U2Mo3Ge4 (P2_1/c) by r2SCAN -> maximum local moment m_max 2.15 μB, magnetization 0.32 T, modulus of the electron spin polarization P(E_F) 20 %, lowest energy among non-FM spin configurations, referenced to FM 7 meV per magnetic atom
Ni(NH3)2Br2 (Imm2) by r2SCAN+rVV10 -> crystal density 2.86 g cm⁻³, crystal binding energy relative to isolated atoms 3.38 eV per atom